Relaxed structures from a DFT study of CH2 adsorbed on Si-terminated tetragonal MoSi2(112) precovered with 6.5 CH3 per nm²

They can include metastable forms and reference structures, such as a clean host or a free molecule. Learned potentials proposed many of the starting structures, and made any amorphous part.

A slab (C8H24Mo24Si60), relaxed in rev-vdW-DF2 with the first 48 atoms held:
116
Lattice="12.8556 0 0 -3.222 9.6417 0 0 0 25" pbc="T T F"
Si 3.178 3.18 6
Si 9.606 3.18 6
Si -0.039 6.394 6
Si 6.389 6.394 6
Si 3.172 9.608 6
Si 9.6 9.608 6
Si 5.609 2.397 6.673
Si 12.036 2.397 6.673
Si 2.392 5.611 6.673
Si 8.82 5.611 6.673
Si -0.825 8.825 6.673
Si 5.603 8.825 6.673
Mo 1.581 1.583 7.321
Mo 8.009 1.583 7.321
Mo 4.793 4.797 7.321
Mo 11.22 4.797 7.321
Mo 1.576 8.011 7.321
Mo 8.004 8.011 7.321
Si 3.982 0.769 7.968
Si 10.41 0.769 7.968
Si 0.765 3.983 7.968
Si 7.193 3.983 7.968
Si 3.977 7.197 7.968
Si 10.404 7.197 7.968
Si 3.196 3.199 8.641
Si 9.624 3.199 8.641
Si -0.02 6.413 8.641
Si 6.407 6.413 8.641
Si 3.191 9.627 8.641
Si 9.619 9.627 8.641
Mo 5.597 2.385 9.289
Mo 12.024 2.385 9.289
Mo 2.38 5.599 9.289
Mo 8.808 5.599 9.289
Mo -0.836 8.813 9.289
Mo 5.591 8.813 9.289
Si 1.57 1.571 9.937
Si 7.997 1.571 9.937
Si 4.781 4.785 9.937
Si 11.209 4.785 9.937
Si 1.564 7.999 9.937
Si 7.992 7.999 9.937
Si 4 0.787 10.609
Si 10.428 0.787 10.609
Si 0.784 4.001 10.609
Si 7.212 4.001 10.609
Si 3.995 7.215 10.609
Si 10.423 7.215 10.609
Mo 6.423 -0.001 11.24
Mo 3.2 3.199 11.239
Mo -0.029 6.403 11.224
Mo 6.402 6.423 11.23
Mo 9.626 9.623 11.225
Mo 9.637 3.21 11.309
Si 5.622 2.397 11.872
Si 12.03 2.422 11.89
Si 2.368 5.638 11.866
Si 8.846 5.599 11.884
Si -0.799 8.804 11.864
Si 5.599 8.841 11.869
Si 4.771 4.782 12.746
Si 7.982 8.001 12.73
Si 1.572 1.555 12.757
Si 8.008 1.589 12.752
Si -1.595 4.827 12.755
Si 1.458 7.89 12.982
Mo 4.009 0.789 13.114
Mo 10.451 0.786 13.117
Mo 0.824 4.012 13.123
Mo 7.21 4.034 13.111
Mo 3.992 7.227 13.116
Mo 10.434 7.241 13.126
Si 3.178 3.15 13.817
Si 6.31 6.412 13.792
Si 9.599 9.543 13.793
Si 3.133 9.59 13.795
Si 9.463 3.053 14.051
Si -0.178 6.228 14.28
Si -0.476 2.197 14.482
Si 5.58 2.512 14.484
Si 2.465 5.618 14.459
Si 8.623 5.924 14.474
Si -0.732 8.812 14.454
Si 5.614 8.89 14.483
C 9.541 3.116 15.984
C -0.47 5.923 16.164
H 10.258 3.866 16.344
C 2.763 5.608 16.347
C -0.695 9.104 16.34
C -0.241 2.082 16.381
H 9.842 2.132 16.367
C 5.593 2.46 16.393
H 8.544 3.378 16.366
H -0.282 4.868 16.397
H -1.502 6.184 16.434
C 8.489 6.188 16.368
C 5.571 8.872 16.392
H 2.38 0.54 16.512
H 3.832 5.392 16.505
H 8.379 7.273 16.531
H 0.844 2.08 16.576
H 6.554 2.051 16.744
H 0.3 8.84 16.732
H 8.367 0.181 16.752
H 12.177 1.159 16.791
H 4.778 1.836 16.788
H 5.492 3.481 16.793
H 7.614 5.673 16.794
H 0.204 6.528 16.786
H 2.557 6.604 16.769
H 4.959 8.043 16.776
H 6.592 8.786 16.795
H -0.671 2.939 16.916
H 2.16 4.857 16.877
H 9.387 5.859 16.907
H -1.462 8.541 16.89

A slab (C8H24Mo24Si60), relaxed in rev-vdW-DF2 with the first 48 atoms held:
116
Lattice="12.8556 0 0 -3.222 9.6417 0 0 0 25" pbc="T T F"
Si 3.178 3.18 6
Si 9.606 3.18 6
Si -0.039 6.394 6
Si 6.389 6.394 6
Si 3.172 9.608 6
Si 9.6 9.608 6
Si 5.609 2.397 6.673
Si 12.036 2.397 6.673
Si 2.392 5.611 6.673
Si 8.82 5.611 6.673
Si -0.825 8.825 6.673
Si 5.603 8.825 6.673
Mo 1.581 1.583 7.321
Mo 8.009 1.583 7.321
Mo 4.793 4.797 7.321
Mo 11.22 4.797 7.321
Mo 1.576 8.011 7.321
Mo 8.004 8.011 7.321
Si 3.982 0.769 7.968
Si 10.41 0.769 7.968
Si 0.765 3.983 7.968
Si 7.193 3.983 7.968
Si 3.977 7.197 7.968
Si 10.404 7.197 7.968
Si 3.196 3.199 8.641
Si 9.624 3.199 8.641
Si -0.02 6.413 8.641
Si 6.407 6.413 8.641
Si 3.191 9.627 8.641
Si 9.619 9.627 8.641
Mo 5.597 2.385 9.289
Mo 12.024 2.385 9.289
Mo 2.38 5.599 9.289
Mo 8.808 5.599 9.289
Mo -0.836 8.813 9.289
Mo 5.591 8.813 9.289
Si 1.57 1.571 9.937
Si 7.997 1.571 9.937
Si 4.781 4.785 9.937
Si 11.209 4.785 9.937
Si 1.564 7.999 9.937
Si 7.992 7.999 9.937
Si 4 0.787 10.609
Si 10.428 0.787 10.609
Si 0.784 4.001 10.609
Si 7.212 4.001 10.609
Si 3.995 7.215 10.609
Si 10.423 7.215 10.609
Mo 3.188 9.635 11.245
Mo 9.606 9.618 11.207
Mo 3.204 3.206 11.254
Mo 9.627 3.199 11.265
Mo -0.025 6.405 11.261
Mo 6.425 6.412 11.297
Si 5.615 2.408 11.873
Si 12.038 2.365 11.904
Si 2.403 5.609 11.875
Si 5.615 8.838 11.881
Si -0.857 8.855 11.878
Si 8.815 5.61 12.007
Si -1.558 4.755 12.543
Si 7.996 1.578 12.722
Si 1.55 8.016 12.731
Si 8.082 8.075 12.703
Si 1.556 1.533 12.769
Si 4.757 4.792 12.75
Mo 3.997 0.795 13.116
Mo 0.819 3.991 13.119
Mo -2.352 7.234 13.135
Mo 3.97 7.24 13.104
Mo 10.421 0.815 13.156
Mo 7.185 3.957 13.16
Si 3.165 3.145 13.829
Si -0.004 6.358 13.835
Si 6.25 6.539 13.804
Si 3.131 9.597 13.812
Si 9.592 3.157 13.862
Si -0.444 2.084 14.447
Si 9.413 9.256 14.423
Si 5.644 2.344 14.483
Si 2.42 5.696 14.494
Si -0.719 8.845 14.479
Si 5.458 9.03 14.519
Si 10.282 5.351 14.714
H 7.376 4.456 15.142
C 7 5.538 15.238
H 7.866 6.083 15.644
H 6.211 5.472 16.005
C -0.272 2.418 16.328
H 8.658 7.842 16.346
C 8.954 8.897 16.258
C 5.64 2.36 16.393
C 2.463 5.63 16.401
C -0.439 8.774 16.371
C 5.348 8.976 16.43
H -0.187 3.499 16.495
H 0.641 8.633 16.539
C 10.556 5.222 16.599
H 8.121 9.522 16.6
H 0.662 1.95 16.68
H 3.486 5.393 16.734
H 4.376 8.57 16.747
H 2.501 0.095 16.827
H 8.692 0.348 16.845
H 4.978 1.574 16.784
H 6.661 2.191 16.773
H 5.288 3.332 16.773
H 1.774 4.878 16.812
H 2.199 6.621 16.806
H 6.146 8.343 16.848
H 11.747 2.024 16.922
H -1.258 5.464 16.859
H -0.991 7.964 16.869
H 9.809 9.063 16.93
H 10.309 4.23 17.002
H 9.915 5.976 17.084

A slab (C8H24Mo24Si60), relaxed in rev-vdW-DF2 with the first 48 atoms held:
116
Lattice="12.8556 0 0 -3.222 9.6417 0 0 0 25" pbc="T T F"
Si 3.178 3.18 6
Si 9.606 3.18 6
Si -0.039 6.394 6
Si 6.389 6.394 6
Si 3.172 9.608 6
Si 9.6 9.608 6
Si 5.609 2.397 6.673
Si 12.036 2.397 6.673
Si 2.392 5.611 6.673
Si 8.82 5.611 6.673
Si -0.825 8.825 6.673
Si 5.603 8.825 6.673
Mo 1.581 1.583 7.321
Mo 8.009 1.583 7.321
Mo 4.793 4.797 7.321
Mo 11.22 4.797 7.321
Mo 1.576 8.011 7.321
Mo 8.004 8.011 7.321
Si 3.982 0.769 7.968
Si 10.41 0.769 7.968
Si 0.765 3.983 7.968
Si 7.193 3.983 7.968
Si 3.977 7.197 7.968
Si 10.404 7.197 7.968
Si 3.196 3.199 8.641
Si 9.624 3.199 8.641
Si -0.02 6.413 8.641
Si 6.407 6.413 8.641
Si 3.191 9.627 8.641
Si 9.619 9.627 8.641
Mo 5.597 2.385 9.289
Mo 12.024 2.385 9.289
Mo 2.38 5.599 9.289
Mo 8.808 5.599 9.289
Mo -0.836 8.813 9.289
Mo 5.591 8.813 9.289
Si 1.57 1.571 9.937
Si 7.997 1.571 9.937
Si 4.781 4.785 9.937
Si 11.209 4.785 9.937
Si 1.564 7.999 9.937
Si 7.992 7.999 9.937
Si 4 0.787 10.609
Si 10.428 0.787 10.609
Si 0.784 4.001 10.609
Si 7.212 4.001 10.609
Si 3.995 7.215 10.609
Si 10.423 7.215 10.609
Mo 3.194 3.197 11.24
Mo -0.023 6.407 11.229
Mo 6.41 6.411 11.249
Mo 3.188 9.624 11.208
Mo 9.618 9.631 11.245
Mo 9.629 3.208 11.259
Si 5.612 2.381 11.886
Si 12.036 2.403 11.886
Si 2.35 5.65 11.919
Si 8.822 5.617 11.889
Si -0.782 8.778 11.911
Si 5.586 8.83 11.887
Si 11.227 4.809 12.58
Si 1.649 8.075 12.622
Si 1.572 1.584 12.713
Si 7.969 1.545 12.788
Si 4.773 4.767 12.771
Si 7.991 8 12.764
Mo 4.009 0.801 13.134
Mo 10.426 0.795 13.117
Mo 0.786 4.029 13.146
Mo 7.219 4.002 13.12
Mo -2.4 7.226 13.142
Mo 4.019 7.23 13.131
Si 3.183 3.106 13.824
Si 9.575 3.169 13.825
Si 6.348 6.378 13.832
Si 9.538 9.623 13.81
Si -0.506 5.936 14.386
Si 2.907 9.333 14.399
Si 5.819 2.254 14.464
Si -0.757 2.404 14.519
Si 2.704 5.422 14.508
Si 8.708 5.811 14.513
Si 5.482 9.013 14.466
Si -0.985 9.083 14.505
H 1.693 8.084 16.131
C 2.443 8.885 16.206
C 5.799 2.61 16.345
C -0.491 5.931 16.298
C 5.855 8.943 16.343
C 11.999 2.297 16.425
C 2.894 5.296 16.409
C 8.649 5.726 16.422
C -1.134 9.284 16.402
H 5.786 3.703 16.476
H 6.945 8.824 16.454
H 1.981 0.722 16.605
H 3.971 5.207 16.627
H 0.249 6.672 16.637
H 11.544 1.346 16.735
H -0.182 4.956 16.697
H -1.464 6.226 16.713
H 5.213 0.081 16.751
H 8.789 0.248 16.828
H 6.721 2.226 16.811
H 11.381 3.12 16.817
H 2.374 4.413 16.811
H 9.484 5.121 16.805
H 7.708 5.271 16.763
H 8.732 6.739 16.847
H 3.291 8.502 16.787
H -2.014 8.756 16.799
H 4.928 2.179 16.858
H 0.148 2.379 16.87
H 2.527 6.194 16.925
H 5.354 8.107 16.851
H -0.238 8.936 16.932

A slab (C8H24Mo24Si60), relaxed in rev-vdW-DF2 with the first 48 atoms held:
116
Lattice="12.8556 0 0 -3.222 9.6417 0 0 0 25" pbc="T T F"
Si 3.178 3.18 6
Si 9.606 3.18 6
Si -0.039 6.394 6
Si 6.389 6.394 6
Si 3.172 9.608 6
Si 9.6 9.608 6
Si 5.609 2.397 6.673
Si 12.036 2.397 6.673
Si 2.392 5.611 6.673
Si 8.82 5.611 6.673
Si -0.825 8.825 6.673
Si 5.603 8.825 6.673
Mo 1.581 1.583 7.321
Mo 8.009 1.583 7.321
Mo 4.793 4.797 7.321
Mo 11.22 4.797 7.321
Mo 1.576 8.011 7.321
Mo 8.004 8.011 7.321
Si 3.982 0.769 7.968
Si 10.41 0.769 7.968
Si 0.765 3.983 7.968
Si 7.193 3.983 7.968
Si 3.977 7.197 7.968
Si 10.404 7.197 7.968
Si 3.196 3.199 8.641
Si 9.624 3.199 8.641
Si -0.02 6.413 8.641
Si 6.407 6.413 8.641
Si 3.191 9.627 8.641
Si 9.619 9.627 8.641
Mo 5.597 2.385 9.289
Mo 12.024 2.385 9.289
Mo 2.38 5.599 9.289
Mo 8.808 5.599 9.289
Mo -0.836 8.813 9.289
Mo 5.591 8.813 9.289
Si 1.57 1.571 9.937
Si 7.997 1.571 9.937
Si 4.781 4.785 9.937
Si 11.209 4.785 9.937
Si 1.564 7.999 9.937
Si 7.992 7.999 9.937
Si 4 0.787 10.609
Si 10.428 0.787 10.609
Si 0.784 4.001 10.609
Si 7.212 4.001 10.609
Si 3.995 7.215 10.609
Si 10.423 7.215 10.609
Mo 9.605 3.197 11.212
Mo 6.42 0 11.259
Mo 3.206 3.204 11.251
Mo -0.019 6.402 11.25
Mo 6.424 6.396 11.281
Mo 9.613 9.632 11.251
Si 5.618 2.401 11.893
Si 11.999 2.411 11.897
Si 2.4 5.615 11.87
Si 8.801 5.603 11.948
Si -0.817 8.825 11.864
Si 5.615 8.84 11.883
Si -1.569 4.763 12.634
Si 1.572 1.575 12.747
Si 8.055 1.641 12.652
Si 4.783 4.78 12.716
Si 1.567 8.009 12.781
Si 8.018 8.003 12.8
Mo 3.996 0.783 13.108
Mo 10.435 0.81 13.142
Mo 0.809 4 13.124
Mo -2.382 7.226 13.098
Mo 3.984 7.225 13.093
Mo 7.229 3.97 13.245
Si 3.178 3.154 13.828
Si -0.012 6.366 13.83
Si 6.27 6.518 13.827
Si 3.211 9.596 13.827
Si 9.623 9.566 13.832
Si 9.617 5.156 14.404
Si -0.671 2.33 14.492
Si 5.635 2.268 14.502
Si 9.391 2.775 14.464
Si 2.465 5.63 14.484
Si -0.731 8.835 14.482
Si 5.616 8.871 14.531
H 7.055 4.357 15.282
C 6.675 5.431 15.346
H 5.708 5.329 15.862
H 7.39 5.948 15.998
H 8.192 1.59 16.251
C 8.919 2.412 16.284
C 9.849 5.65 16.252
C -0.453 2.35 16.392
C 5.373 2.332 16.399
C 2.432 5.648 16.394
H 10.939 5.606 16.423
H 9.534 6.694 16.403
C 5.676 8.575 16.428
C -0.672 8.842 16.388
H 0.629 2.315 16.595
H 4.704 1.502 16.673
H 4.876 3.273 16.683
H 2.178 6.663 16.741
H 5.106 7.671 16.689
H 6.726 8.436 16.736
H 0.362 8.645 16.717
H 2.264 0.2 16.752
H -0.845 3.286 16.821
H 8.436 3.26 16.79
H 1.696 4.936 16.795
H 3.426 5.395 16.797
H -1.339 8.094 16.838
H 11.919 1.494 16.886
H 9.777 2.085 16.887
H 6.304 2.247 16.974
H 9.357 5.005 16.992
H 5.27 9.416 17.005

A slab (C9H26Mo24Si60), relaxed in rev-vdW-DF2 with the first 48 atoms held:
119
Lattice="12.8556 0 0 -3.222 9.6417 0 0 0 25" pbc="T T F"
Si 3.178 3.18 6
Si 9.606 3.18 6
Si -0.039 6.394 6
Si 6.389 6.394 6
Si 3.172 9.608 6
Si 9.6 9.608 6
Si 5.609 2.397 6.673
Si 12.036 2.397 6.673
Si 2.392 5.611 6.673
Si 8.82 5.611 6.673
Si -0.825 8.825 6.673
Si 5.603 8.825 6.673
Mo 1.581 1.583 7.321
Mo 8.009 1.583 7.321
Mo 4.793 4.797 7.321
Mo 11.22 4.797 7.321
Mo 1.576 8.011 7.321
Mo 8.004 8.011 7.321
Si 3.982 0.769 7.968
Si 10.41 0.769 7.968
Si 0.765 3.983 7.968
Si 7.193 3.983 7.968
Si 3.977 7.197 7.968
Si 10.404 7.197 7.968
Si 3.196 3.199 8.641
Si 9.624 3.199 8.641
Si -0.02 6.413 8.641
Si 6.407 6.413 8.641
Si 3.191 9.627 8.641
Si 9.619 9.627 8.641
Mo 5.597 2.385 9.289
Mo 12.024 2.385 9.289
Mo 2.38 5.599 9.289
Mo 8.808 5.599 9.289
Mo -0.836 8.813 9.289
Mo 5.591 8.813 9.289
Si 1.57 1.571 9.937
Si 7.997 1.571 9.937
Si 4.781 4.785 9.937
Si 11.209 4.785 9.937
Si 1.564 7.999 9.937
Si 7.992 7.999 9.937
Si 4 0.787 10.609
Si 10.428 0.787 10.609
Si 0.784 4.001 10.609
Si 7.212 4.001 10.609
Si 3.995 7.215 10.609
Si 10.423 7.215 10.609
Mo 9.625 3.204 11.239
Mo 6.4 6.404 11.209
Mo 3.203 9.623 11.233
Mo 9.614 9.623 11.235
Mo 3.201 3.22 11.278
Mo -0.018 6.403 11.252
Si -0.788 2.389 11.878
Si 5.63 2.401 11.867
Si 2.395 5.62 11.931
Si 8.796 5.624 11.904
Si 5.634 8.797 11.894
Si -0.851 8.864 11.868
Si 4.869 4.874 12.671
Si 1.577 8.008 12.681
Si 8.031 8.042 12.723
Si 8.009 1.553 12.754
Si 11.204 4.803 12.778
Si 1.473 1.453 12.962
Mo 4.033 0.768 13.097
Mo 10.444 0.804 13.121
Mo 7.223 4.004 13.13
Mo -2.416 7.238 13.129
Mo 4.014 7.242 13.13
Mo 0.768 4.01 13.169
Si 3.356 3.049 13.767
Si 9.534 3.19 13.806
Si -0.026 6.415 13.816
Si 3.182 9.549 13.802
Si 9.469 9.508 14.227
Si 6.105 6.142 14.449
Si 5.868 2.218 14.51
Si 11.875 2.58 14.461
Si 8.648 5.838 14.472
Si -0.718 8.803 14.451
Si 5.746 8.752 14.481
Si 2.421 6.006 14.72
C 2.398 4.094 14.994
H 1.265 3.755 15.059
H 2.649 3.824 16.037
C 9.205 9.288 16.126
H 4.744 5.005 16.204
C 5.663 5.608 16.241
C -0.536 9.031 16.34
C 5.847 2.111 16.42
C 11.897 2.841 16.356
C 9.002 5.644 16.353
H 9.509 8.285 16.449
C 5.515 9.05 16.366
H 8.146 9.445 16.363
H 8.724 0.496 16.542
H -1.174 3.907 16.54
H 10.084 5.766 16.52
C 2.099 6.613 16.502
H 2.073 7.71 16.539
H 2.32 0.39 16.616
H 0.535 8.999 16.577
H 0.153 0.377 16.704
H 8.696 4.651 16.716
H 6.451 4.992 16.692
H 4.569 8.618 16.723
H 5.556 1.103 16.751
H 6.846 2.345 16.823
H 0.03 2.619 16.789
H 5.136 2.835 16.845
H 11.141 2.232 16.871
H 1.164 6.216 16.927
H 8.475 6.409 16.942
H 5.476 6.47 16.895
H -1.062 8.274 16.938
H 6.34 8.621 16.955
H 2.938 6.271 17.131

A slab (C9H26Mo24Si60), relaxed in rev-vdW-DF2 with the first 48 atoms held:
119
Lattice="12.8556 0 0 -3.222 9.6417 0 0 0 25" pbc="T T F"
Si 3.178 3.18 6
Si 9.606 3.18 6
Si -0.039 6.394 6
Si 6.389 6.394 6
Si 3.172 9.608 6
Si 9.6 9.608 6
Si 5.609 2.397 6.673
Si 12.036 2.397 6.673
Si 2.392 5.611 6.673
Si 8.82 5.611 6.673
Si -0.825 8.825 6.673
Si 5.603 8.825 6.673
Mo 1.581 1.583 7.321
Mo 8.009 1.583 7.321
Mo 4.793 4.797 7.321
Mo 11.22 4.797 7.321
Mo 1.576 8.011 7.321
Mo 8.004 8.011 7.321
Si 3.982 0.769 7.968
Si 10.41 0.769 7.968
Si 0.765 3.983 7.968
Si 7.193 3.983 7.968
Si 3.977 7.197 7.968
Si 10.404 7.197 7.968
Si 3.196 3.199 8.641
Si 9.624 3.199 8.641
Si -0.02 6.413 8.641
Si 6.407 6.413 8.641
Si 3.191 9.627 8.641
Si 9.619 9.627 8.641
Mo 5.597 2.385 9.289
Mo 12.024 2.385 9.289
Mo 2.38 5.599 9.289
Mo 8.808 5.599 9.289
Mo -0.836 8.813 9.289
Mo 5.591 8.813 9.289
Si 1.57 1.571 9.937
Si 7.997 1.571 9.937
Si 4.781 4.785 9.937
Si 11.209 4.785 9.937
Si 1.564 7.999 9.937
Si 7.992 7.999 9.937
Si 4 0.787 10.609
Si 10.428 0.787 10.609
Si 0.784 4.001 10.609
Si 7.212 4.001 10.609
Si 3.995 7.215 10.609
Si 10.423 7.215 10.609
Mo 3.194 3.196 11.236
Mo 9.622 3.2 11.248
Mo -0.024 6.413 11.238
Mo 3.19 9.64 11.232
Mo 9.605 9.62 11.206
Mo 6.43 6.419 11.281
Si 5.591 2.436 11.872
Si 12.06 2.368 11.901
Si 2.419 5.593 11.87
Si 8.838 5.608 11.937
Si 5.605 8.841 11.868
Si -0.854 8.854 11.896
Si 1.609 1.613 12.726
Si 8 1.591 12.743
Si 11.241 4.777 12.715
Si 1.534 8.008 12.747
Si 8.08 8.086 12.665
Si 4.653 4.691 12.974
Mo 4.01 0.811 13.12
Mo 10.427 0.81 13.14
Mo 0.811 4.013 13.123
Mo -2.404 7.236 13.124
Mo 3.971 7.243 13.101
Mo 7.222 3.98 13.167
Si 9.653 3.175 13.82
Si -0.098 6.394 13.812
Si 6.261 6.558 13.771
Si 3.131 9.587 13.782
Si 3.061 3.075 14.243
Si 9.335 9.31 14.445
Si -0.604 2.232 14.476
Si 5.712 2.311 14.459
Si 2.268 5.806 14.462
Si -0.937 9.008 14.479
Si 5.451 9.052 14.512
Si 9.233 5.603 14.7
C 7.319 5.601 14.997
H 6.979 4.473 15.07
H 7.064 5.861 16.04
C 2.871 2.891 16.155
H 8.236 7.906 16.19
C 8.794 8.852 16.231
C 6.007 2.307 16.35
C -0.696 2.485 16.381
C 2.341 6.063 16.355
C -0.633 8.811 16.365
C 5.326 8.997 16.421
H 3.12 1.869 16.468
H 7.078 2.102 16.508
H 1.843 3.123 16.458
H 10.968 5.147 16.459
C 9.877 5.277 16.469
H 2.117 7.127 16.537
H 0.454 8.817 16.541
H -0.464 3.531 16.623
H 3.54 3.58 16.689
H 3.355 5.867 16.734
H -1.053 7.867 16.744
H 4.303 8.738 16.733
H 8.137 9.613 16.67
H 11.156 2.247 16.764
H 5.78 3.286 16.8
H 6.015 8.244 16.832
H 2.152 0.005 16.934
H 8.821 0.331 16.855
H 5.416 1.537 16.868
H 0.035 1.844 16.896
H 9.414 4.39 16.931
H 1.619 5.447 16.91
H 9.654 8.708 16.901
H 9.638 6.156 17.09

A slab (C9H26Mo24Si60), relaxed in rev-vdW-DF2 with the first 48 atoms held:
119
Lattice="12.8556 0 0 -3.222 9.6417 0 0 0 25" pbc="T T F"
Si 3.178 3.18 6
Si 9.606 3.18 6
Si -0.039 6.394 6
Si 6.389 6.394 6
Si 3.172 9.608 6
Si 9.6 9.608 6
Si 5.609 2.397 6.673
Si 12.036 2.397 6.673
Si 2.392 5.611 6.673
Si 8.82 5.611 6.673
Si -0.825 8.825 6.673
Si 5.603 8.825 6.673
Mo 1.581 1.583 7.321
Mo 8.009 1.583 7.321
Mo 4.793 4.797 7.321
Mo 11.22 4.797 7.321
Mo 1.576 8.011 7.321
Mo 8.004 8.011 7.321
Si 3.982 0.769 7.968
Si 10.41 0.769 7.968
Si 0.765 3.983 7.968
Si 7.193 3.983 7.968
Si 3.977 7.197 7.968
Si 10.404 7.197 7.968
Si 3.196 3.199 8.641
Si 9.624 3.199 8.641
Si -0.02 6.413 8.641
Si 6.407 6.413 8.641
Si 3.191 9.627 8.641
Si 9.619 9.627 8.641
Mo 5.597 2.385 9.289
Mo 12.024 2.385 9.289
Mo 2.38 5.599 9.289
Mo 8.808 5.599 9.289
Mo -0.836 8.813 9.289
Mo 5.591 8.813 9.289
Si 1.57 1.571 9.937
Si 7.997 1.571 9.937
Si 4.781 4.785 9.937
Si 11.209 4.785 9.937
Si 1.564 7.999 9.937
Si 7.992 7.999 9.937
Si 4 0.787 10.609
Si 10.428 0.787 10.609
Si 0.784 4.001 10.609
Si 7.212 4.001 10.609
Si 3.995 7.215 10.609
Si 10.423 7.215 10.609
Mo -0.027 6.417 11.249
Mo 9.594 9.625 11.21
Mo 3.204 3.196 11.258
Mo 9.626 3.184 11.28
Mo 6.427 6.419 11.293
Mo 3.199 9.64 11.254
Si 5.621 2.403 11.87
Si 12.012 2.387 11.946
Si 2.391 5.608 11.87
Si 8.839 5.62 11.937
Si -0.855 8.845 11.886
Si 5.605 8.839 11.883
Si 1.64 1.547 12.633
Si 8.074 8.085 12.636
Si 8.007 1.593 12.7
Si 11.245 4.784 12.747
Si 1.542 8.001 12.737
Si 4.754 4.792 12.752
Mo 4.018 0.785 13.122
Mo 0.825 4.006 13.107
Mo 7.193 3.985 13.149
Mo 3.963 7.224 13.099
Mo -2.398 7.255 13.132
Mo 10.439 0.753 13.252
Si 3.178 3.161 13.836
Si 9.543 3.346 13.844
Si -0.049 6.354 13.838
Si 6.265 6.546 13.784
Si 3.142 9.608 13.818
Si -0.033 1.886 14.401
Si 5.6 2.402 14.48
Si 2.36 5.752 14.494
Si -0.717 8.814 14.486
Si 5.405 8.899 14.516
Si 9.348 9.134 14.503
Si 9.266 5.678 14.736
C 7.346 5.642 15.026
H 7.056 4.504 15.096
H 10.267 1.114 15.273
C 9.886 2.185 15.334
H 8.905 2.077 15.824
H 10.589 2.684 16.01
H 7.058 5.913 16.058
C 0.195 2.371 16.252
C 8.863 8.814 16.334
H 1.285 2.33 16.425
C 5.607 2.437 16.39
H -0.123 3.411 16.418
H 11.017 5.084 16.443
C 2.44 5.694 16.398
H 8.293 7.875 16.378
C -0.484 8.779 16.385
C 5.33 8.796 16.43
C 9.946 5.334 16.493
H 0.601 8.719 16.576
H 3.464 5.431 16.711
H 4.298 8.551 16.723
H 2.373 0.072 16.84
H 4.854 1.744 16.794
H 6.597 2.151 16.78
H 5.379 3.454 16.751
H 1.736 4.969 16.831
H 2.213 6.696 16.796
H 5.988 7.99 16.792
H 8.225 9.603 16.756
H 8.852 0.084 16.936
H -0.979 7.922 16.864
H -0.298 1.715 16.982
H 9.407 4.519 17.002
H 9.746 8.704 16.98
H 9.837 6.244 17.103

A slab (C9H26Mo24Si60), relaxed in rev-vdW-DF2 with the first 48 atoms held:
119
Lattice="12.8556 0 0 -3.222 9.6417 0 0 0 25" pbc="T T F"
Si 3.178 3.18 6
Si 9.606 3.18 6
Si -0.039 6.394 6
Si 6.389 6.394 6
Si 3.172 9.608 6
Si 9.6 9.608 6
Si 5.609 2.397 6.673
Si 12.036 2.397 6.673
Si 2.392 5.611 6.673
Si 8.82 5.611 6.673
Si -0.825 8.825 6.673
Si 5.603 8.825 6.673
Mo 1.581 1.583 7.321
Mo 8.009 1.583 7.321
Mo 4.793 4.797 7.321
Mo 11.22 4.797 7.321
Mo 1.576 8.011 7.321
Mo 8.004 8.011 7.321
Si 3.982 0.769 7.968
Si 10.41 0.769 7.968
Si 0.765 3.983 7.968
Si 7.193 3.983 7.968
Si 3.977 7.197 7.968
Si 10.404 7.197 7.968
Si 3.196 3.199 8.641
Si 9.624 3.199 8.641
Si -0.02 6.413 8.641
Si 6.407 6.413 8.641
Si 3.191 9.627 8.641
Si 9.619 9.627 8.641
Mo 5.597 2.385 9.289
Mo 12.024 2.385 9.289
Mo 2.38 5.599 9.289
Mo 8.808 5.599 9.289
Mo -0.836 8.813 9.289
Mo 5.591 8.813 9.289
Si 1.57 1.571 9.937
Si 7.997 1.571 9.937
Si 4.781 4.785 9.937
Si 11.209 4.785 9.937
Si 1.564 7.999 9.937
Si 7.992 7.999 9.937
Si 4 0.787 10.609
Si 10.428 0.787 10.609
Si 0.784 4.001 10.609
Si 7.212 4.001 10.609
Si 3.995 7.215 10.609
Si 10.423 7.215 10.609
Mo 3.187 9.636 11.239
Mo 9.616 9.611 11.198
Mo 3.191 3.2 11.252
Mo 9.641 3.204 11.284
Mo -0.038 6.405 11.266
Mo 6.431 6.426 11.327
Si 5.607 2.413 11.866
Si 12.047 2.355 11.892
Si 2.409 5.606 11.88
Si -0.849 8.846 11.88
Si 5.628 8.81 11.892
Si 8.807 5.637 11.992
Si 1.558 1.543 12.735
Si 7.977 1.529 12.713
Si -1.582 4.782 12.654
Si 1.564 8.021 12.718
Si 8.09 8.058 12.663
Si 4.774 4.78 12.762
Mo 3.989 0.81 13.109
Mo 10.45 0.768 13.146
Mo 7.191 3.946 13.125
Mo 0.803 3.99 13.119
Mo 3.984 7.236 13.109
Mo -2.354 7.255 13.158
Si 9.648 2.995 13.79
Si 3.14 3.175 13.826
Si 0.018 6.398 13.812
Si 3.062 9.615 13.809
Si 6.213 6.345 13.936
Si -0.436 2.084 14.441
Si 5.546 2.484 14.483
Si 2.387 5.739 14.504
Si -0.877 9.02 14.472
Si 5.349 9.177 14.502
Si 9.349 9.255 14.462
H 7.804 4.636 14.851
C 8.873 4.211 15.007
Si 10.135 5.654 14.959
C 6.722 6.495 15.783
H 8.832 3.719 15.994
H 7.756 6.212 16.015
H 6.542 7.488 16.2
C -0.281 2.459 16.315
H 6.045 5.785 16.29
C -0.504 8.974 16.348
C 8.999 8.985 16.337
C 5.524 2.535 16.392
H -0.201 3.545 16.448
C 2.428 5.674 16.412
C 5.136 9.443 16.395
H 8.002 0.834 16.534
H 0.565 8.726 16.454
H 8.912 7.916 16.564
H 8.065 9.483 16.628
H 0.651 2.008 16.693
H 5.05 3.473 16.723
H 3.451 5.442 16.748
C 10.921 5.557 16.686
H -0.881 5.872 16.697
H 2.573 0.341 16.77
H 4.956 1.691 16.81
H 6.547 2.514 16.801
H 1.739 4.924 16.827
H 2.163 6.667 16.812
H 4.386 8.755 16.816
H 11.732 2.079 16.912
H -1.102 8.254 16.921
H 6.073 9.342 16.962
H -3.051 9.397 16.959
H 10.834 4.559 17.136
H 10.363 6.26 17.33
